Calculated properties

Fe2PtNi (space group I-4m2) by DFT-r2SCAN (remark: doubtful: it includes the strain energy of another functional's geometry) -> heat of formation -0.19 eV atom⁻¹
HfTe (space group P4/nmm), 2D sheet, 1L by HSE06+D3(BJ) (remark: doubtful: it includes the strain energy of another functional's geometry) -> heat of formation -0.62 eV atom⁻¹
ordered CaSnSe0.5S1.5 (space group I4/mmm) by WC -> heat of formation -1.32 eV atom⁻¹
Cd2Zn3S2Te3 (space group R3m) by PET-OMat-S (machine-learned potential) -> heat of formation -0.51 eV atom⁻¹
CoNi5 (space group P-6m2) by DFT-HSE06 (remark: doubtful: it includes the strain energy of another functional's geometry) -> heat of formation 0.00 eV atom⁻¹
Ta4NbMo (space group Amm2) by PET-OMAD-S (machine-learned potential) -> heat of formation -0.06 eV atom⁻¹
K5Na3O4 (space group Imm2) by DFT-PBEsol -> heat of formation -1.08 eV atom⁻¹
TaVSi (space group Pnma) by PET-OMat-S (machine-learned potential) -> heat of formation -0.62 eV atom⁻¹
NaLiMnBr2Cl2 (space group Pm) by DFT-PBEsol -> heat of formation -1.42 eV atom⁻¹
Au4In3SbO8 (space group R-3m) by SevenNet-0 (machine-learned potential) -> heat of formation -0.93 eV atom⁻¹
Ni3Cu4 (space group C2/m) by PET-OMat-S (machine-learned potential) -> heat of formation 0.10 eV atom⁻¹
La3Cu2Zn (space group P4/mmm) by DFT-HSE06 (remark: doubtful: it includes the strain energy of another functional's geometry) -> heat of formation -0.20 eV atom⁻¹
YLuCl2F4 (space group I4/mmm) by DFT-PBEsol -> heat of formation -3.46 eV atom⁻¹
ScPd2Ni (space group P4/mmm) by MACE-MPA-0 (machine-learned potential) -> heat of formation -0.68 eV atom⁻¹
NaLiCuAs (space group Ama2) by SOGGA -> heat of formation -0.33 eV atom⁻¹
ZnCdHgS3 (space group Cc) by DFT-r2SCAN -> heat of formation -0.68 eV atom⁻¹
ordered HgGeP0.5As1.5 (space group C2) by revTPSS (remark: doubtful: it includes the strain energy of another functional's geometry) -> heat of formation 0.07 eV atom⁻¹
Be6NiZn (space group R-3m) by r2SCAN+rVV10 -> heat of formation -0.08 eV atom⁻¹
La2Ni3AlGe4 (space group P-4m2) by DFT-PBEsol -> heat of formation -0.74 eV atom⁻¹
Hf5NbRu6 (space group Immm) by DFT-PBEsol -> heat of formation -0.66 eV atom⁻¹
Nb8Fe (space group Fmmm) by DFT-HSE06 (remark: doubtful: it includes the strain energy of another functional's geometry) -> heat of formation 0.15 eV atom⁻¹
Zr3FeCu (space group C2/m) by optPBE-vdW (remark: doubtful: it includes the strain energy of another functional's geometry) -> heat of formation -0.13 eV atom⁻¹
TaSe2 (space group C2/m) by DFT-r2SCAN (remark: doubtful: it includes the strain energy of another functional's geometry) -> heat of formation -0.91 eV atom⁻¹
W4Te3S5 (space group Pm) by vdW-DF2 (remark: doubtful: it includes the strain energy of another functional's geometry) -> heat of formation -0.35 eV atom⁻¹